1. polar orthorhombic hafnium oxide (space group Pca21, No. 29), missing O atom next to C at the O position, charge -1, spin 1/2, on the O site with 3 Hf at a mean 2.10 Å and the O site with 4 Hf at a mean 2.18 Å, about C1 symmetry, nucleus: Hf with 5 O at 2.09 to 2.22 Å and 1 C at 2.10 Å, 3.91 Å from the atom with the most spin: PBEsol on HSE06 geometries (remark: this charge is never the stable one; the electron may be partly the host's own) site spin magnetisation (Voronoi-cell integration) 0.135 electrons
2. beta-silicon nitride, P at the Si position next to C at the Si position, charge 0, spin 1/2, about C1 symmetry, nucleus: P with 4 N at 1.54 to 1.69 Å, part of the defect, 3.36 Å from the atom with the most spin: DD-PBE0 on HSE06 geometries site spin magnetisation (Voronoi-cell integration) 0.005 electrons
3. diamond cubic silicon, C interstitial next to a Sn substitutional, charge +1, spin 1/2, about Cs symmetry, nucleus: Si with 4 Si at 2.33 to 2.36 Å, 3.2 Å from the atom with the most spin, mean of 2 alike: r²SCAN on HSE06 geometries (remark: sensitive to the k-mesh) site spin magnetisation (Voronoi-cell integration) 0.037 electrons
4. 4H-silicon carbide, F at the C position, 4H polytype, charge 0, spin 1/2, on the quasi-cubic site of C, about Cs symmetry, nucleus: F with 1 Si at 1.65 Å, part of the defect, 2.27 Å from the atom with the most spin: r²SCAN on HSE06 geometries site spin magnetisation (Voronoi-cell integration) 0.018 electrons
5. alpha-quartz silica (space group P3221, No. 154), Sn at the Si position next to C at the Si position, charge +1, spin 1/2, about C1 symmetry, nucleus: Si with 4 O at 1.61 to 1.62 Å, 3.44 Å from the atom with the most spin: r²SCAN on HSE06 geometries site spin magnetisation (Voronoi-cell integration) 0.000 electrons